Within PBEsol+U, HfZrGe2O8 (space group Pm) is found to have a hole mass (harmonic mean over directions) of 1.784 m_e.
ordered MgZr$_{0.5}$Ti$_{0.5}$O$_3$ (space group Fm-3m) was studied in vdW-DF, where its volume equals 12.8 Å³/atom.